Calculated properties

PBE0-D3(BJ)//ωB97X-D3(BJ) predicts that the gas-phase dissociative ionization e⁻ + SbCl2(OtBu) → SbCl2 + OtBu⁺ (rearranged) + 2 e⁻ (remark: not checked against measurements) has a minimum energy thermochemically required for the reaction at 0 K of 8.88 eV.
PBE0-D3(BJ)//ωB97X-D3(BJ) predicts that the gas-phase dissociative ionization e⁻ + GeMe3(NiPr2) → GeMe3 + NiPr2⁺ (rearranged) + 2 e⁻ (remark: not checked against measurements) has a minimum energy thermochemically required for the reaction at 0 K of 7.60 eV.
B2GP-PLYP-D3(BJ)//ωB97X-D3(BJ) gives the gas-phase ion-pair formation e⁻ + Sc(OH)(OiPr)2 → Sc(OH)(OiPr)⁺ + OiPr⁻ + e⁻ (remark: not checked against measurements) a minimum energy thermochemically required for the reaction at 0 K of 9.04 eV.
B2GP-PLYP-D3(BJ)//ωB97X-D3(BJ) gives the gas-phase ion-pair formation e⁻ + CrO2(NMe2)2 → CrO(NMe2)2⁺ + O⁻ + e⁻ (remark: not checked against measurements; the double hybrid and the other functionals disagree) a minimum energy thermochemically required for the reaction at 0 K of 13.04 eV.
r2SCAN-D4//ωB97X-D3(BJ) predicts that the gas-phase dissociative ionization e⁻ + TiCl3(dmae) → TiCl2(dmae) + Cl⁺ + 2 e⁻ (dmae: 2-dimethylaminoethoxo) (remark: not checked against measurements) has a minimum energy thermochemically required for the reaction at 0 K of 16.94 eV.
PBE0-D3(BJ)//ωB97X-D3(BJ) predicts that the gas-phase dissociative ionization e⁻ + WOCl4(thf) → WOCl3(thf) + Cl⁺ + 2 e⁻ (thf: tetrahydrofuran) (remark: not checked against measurements) has a minimum energy thermochemically required for the reaction at 0 K of 15.58 eV.
B2GP-PLYP-D3(BJ)//ωB97X-D3(BJ) gives the gas-phase dissociative ionization e⁻ + Cr(C2H4)(CO)4 → Cr(CO)4⁺ + C2H4 + 2 e⁻ (remark: not checked against measurements; a ground state's spin is unsure) a minimum energy thermochemically required for the reaction at 0 K of 9.48 eV.
B2GP-PLYP-D3(BJ)//ωB97X-D3(BJ) predicts that the gas-phase dissociative ionization e⁻ + YH(OiPr)2 → YH(OiPr)⁺ + OiPr + 2 e⁻ (remark: not checked against measurements) has a minimum energy thermochemically required for the reaction at 0 K of 10.68 eV.
CCSD(T)//ωB97X-D3(BJ) gives the gas-phase dissociative ionization e⁻ + AlH(SMe) → AlH + SMe⁺ (rearranged) + 2 e⁻ (remark: not checked against measurements) a minimum energy thermochemically required for the reaction at 0 K of 10.24 eV.
B2GP-PLYP-D3(BJ)//ωB97X-D3(BJ) predicts that the gas-phase dissociative ionization e⁻ + Si(NMe2)(OH) → Si(OH) + NMe2⁺ (rearranged) + 2 e⁻ (remark: not checked against measurements) has a minimum energy thermochemically required for the reaction at 0 K of 9.74 eV.
r2SCAN-D4//ωB97X-D3(BJ) gives the gas-phase ion-pair formation e⁻ + Sc(NH2)(NEtMe)2 → Sc(NH2)(NEtMe)⁻ + NEtMe⁺ (rearranged) + e⁻ (remark: not checked against measurements) a minimum energy thermochemically required for the reaction at 0 K of 8.44 eV.
ωB97M-V//ωB97X-D3(BJ) gives the gas-phase dissociative electron attachment e⁻ + InCl(NMe3) → In(NMe3)⁻ (as loosely held pieces) + Cl (remark: not checked against measurements) a minimum energy thermochemically required for the reaction at 0 K of 4.62 eV.
PBE0-D3(BJ)//ωB97X-D3(BJ) predicts that the gas-phase dissociative electron attachment e⁻ + PtHMe(cod) → PtMe(cod) + H⁻ (cod: 1,5-cyclooctadiene) (remark: not checked against measurements) has a minimum energy thermochemically required for the reaction at 0 K of 2.81 eV.
PBE0-D3(BJ)//ωB97X-D3(BJ) gives the gas-phase dissociative electron attachment e⁻ + TeH(NEt2) → Te(NEt2) + H⁻ (remark: not checked against measurements) a minimum energy thermochemically required for the reaction at 0 K of 1.81 eV.
ωB97M-V//ωB97X-D3(BJ) predicts that the gas-phase dissociative ionization e⁻ + Mg(OH)(dmap) → Mg(dmap) + OH⁺ + 2 e⁻ (dmap: 1-dimethylamino-2-propoxo) (remark: not checked against measurements) has a minimum energy thermochemically required for the reaction at 0 K of 17.97 eV.
PBE0-D3(BJ)//ωB97X-D3(BJ) predicts that the gas-phase dissociative ionization e⁻ + Pt(CO)3(SMe2) → Pt(CO)3 + Me2S⁺ + 2 e⁻ (remark: not checked against measurements) has a minimum energy thermochemically required for the reaction at 0 K of 8.99 eV.